First-principles data

Compound, Case, Functional, Remark, XPS chemical shift of Ge 3d5/2 vs. Ge bonded to 2 Cl in GeCl2(g) [eV]
α-cristobalite SiO2(101) with 4.9 single silanols per nm², "Ge atom (bonded to 2 Cl, and to O of the surface) of intact adsorbed GeCl2, coverage 0.61 per nm²", HSE06 ΔSCF on r²SCAN+rVV10 geometries, not checked against measurements; a 3p hole stands in for the 3d one, -1.17